First-principles data

Calculations on Cd_B at the (111) intrinsic stacking fault in boron nitride (space group F-43m, #216) (net charge -1 e) with PBEsol on r²SCAN geometries (remark: not checked against measurements) yield a dopant segregation energy at the site closest to the fault plane, taken from the side of the polar fault with the lower dopant energy, negative values meaning segregation is favored of -0.495 eV.

With HSE06//r²SCAN+rVV10, we obtain for initially unpassivated, dimerized silicon (100) in the buckled p(2×2) structure, after adsorbing 6.8 bromine atoms per nm² (cell area 1.18 nm²) (remark: r2SCAN+rVV10 missed its lab check on level shifts) an energy of the slab's highest occupied electronic state, with the vacuum level at zero of -6.23 eV and an E_LUMO − E_vac of the slab of -4.54 eV.

Calculations on an O atom (bonded to 1 In and 2 Ga at 1.85 to 2.19 Å) in amorphous phase of In-Ga-Zn-O with 4:2:3 cation stoichiometry (melt-quench model no. 5, without defects) with LAK on r²SCAN geometries (remark: such values missed their lab check; a learned potential made the glass) yield a C_Q (e²qQ/h) of ¹⁷O of 4.46 MHz.

Calculations on the reaction O-H* + Ru(cymene)(chd) → O-Ru(cymene)(chd·H)* (Ru(cymene)(chd) = (1,3-cyclohexadiene)(p-cymene)ruthenium) at a full inhibitor layer of bis(dimethylamino)dimethylsilane (bound by SiMe2(NMe2)2 + H* → SiC4H12N* + C2H7N; 0.7 per nm²) on methylated amorphous SiO2 as a model for SiOCH, with 2.8 Si–CH3 nm⁻² and 1.4 OH nm⁻² (supercell area 1.45 nm², p_gas = 10 Pa) with transition-state theory on r²SCAN+rVV10 (remark: not checked against measurements; from a constrained structure, not a true saddle; one patch of a glass that a learned potential made; the slab may have a lower form; with estimated vibrations) yield an Ea(from adsorbed state, 250 °C) in the Arrhenius rate law of 1.88 eV, a log10 of the first-order pre-exponential factor for reaction of the adsorbed species in s⁻¹ at 250 °C of 11.9, a lg(k/s⁻¹) for the reaction starting from the adsorbed state, 250 °C of -6.2, a log10 of the reverse rate constant in s⁻¹ at 250 °C of -0.7 and a lg(rf / s⁻¹) per site, reverse reaction excluded, T = 250 °C of -14.1.